First-principles data

At the DD-r²SCAN level, a defect pair of Ga-site Li and an O vacancy in β-Ga₂O₃ (C2/m, No. 12) (4 O around the Ga site (mean 1.84 Å) and 3 Ga around the O site (mean 1.91 Å), M = 1 μ_B for charge +1, 0 μ_B for charge 0) shows a mass-weighted structural difference ΔQ = (Σ mi ΔR_i²)^½ between charge states +1 and 0 of 2.54 amu^½ Å and a peak atomic displacement for the +1/0 charge-state pair of 0.19 Å.

At the RPBE//rev-vdW-DF2 level, the step Ir(CH₂CHCH₂)₃* + O* → Ir(CH₂CHCH₂)₂(CH₂CCH₂)* + OH* on Ir(111) with a preadsorbed O coverage of 7.4 nm⁻² (1.61 nm² surface supercell) (remark: the barrier may be too low, as DFT didn't follow the whole path) shows a ΔE‡ from the separately adsorbed reactants of 1.05 eV.

According to r²SCAN+rVV10, one S atom on free-standing single-layer 1H-WSe₂ with an opposite-face Se divacancy of minimal separation (at the transition state for permeation) (remark: bonds of the sheet break open) has a highest harmonic vibrational frequency of the guest (sheet fixed) of 469 cm^-1, a frozen-sheet ν̃_harm of the 2nd highest guest mode of 466 cm^-1 and a harmonic wavenumber of the guest with the sheet held still, 3rd highest mode, negative if imaginary of -102 cm^-1.

According to LAK on r²SCAN geometries, an O atom (bonded to 2 In and 2 Zn; 3.32 Å from the defect) at an O vacancy (charge +2; the missing O was bonded to 1 In and 2 Zn; nearest metals In at 2.1 Å, Zn at 2.3 Å, Zn at 2.4 Å, Zn at 3.1 Å and Zn at 3.1 Å) in a-In-Zn-O (cation ratio In:Zn = 1:5) (remark: such values missed their lab check; a learned potential made the glass) has a ¹⁷O NMR quadrupolar coupling parameter C_Q of -2.02 MHz.

At the r²SCAN+rVV10 on r²SCAN geometries level, an interstitial Ti atom in a-SiOₓ (x = 1.5) (Fermi level in the centre of the gap) (remark: not checked against measurements; the glass is a bond-switching model; charge or spin leaves the guest in some cells) shows a thermodynamically stable charge state of 1 e.

According to r²SCAN on r²SCAN+rVV10 geometries, a C atom (bonded to 2 O, and to Al of the surface) of intact adsorbed CO2 on bare Al(111) (coverage 0.91 per nm²) (remark: at best metastable, as a reacted form is lower) has a ground-state Bader charge of C of 0.80 e, a C Bader charge (core-hole state, incl. hole charge) of -0.15 e and a Bader electron gain ΔN of the adsorbate in response to core ionization (overestimates the transferred charge) of 1.04.

According to DFT (r2SCAN), Cl trapped at a vacancy in V (Im-3m) (vacancies in equilibrium, under 1 bar each of HCl and H2, if no compound forms) (remark: not checked against measurements; run without spin, though r2SCAN would give the crystal moments) has a log10 of the chlorine solubility (atoms per host atom) at 100 °C of -29.8, a log10 of the chlorine solubility (atoms per host atom) at 400 °C of -18.1 and a log10 of the chlorine solubility (atoms per host atom) at 800 °C of -12.6.

According to DD-r²SCAN, a defect pair of the vacancy and the Li interstitial in Ge (net magnetization 1 μB (q = -2), 0 μB (q = -3)) has a mass-weighted structural difference ΔQ = (Σ mi ΔR_i²)^½ between charge states -2 and -3 of 3.11 amu^½ Å and a peak atomic displacement for the -2/-3 charge-state pair of 0.28 Å.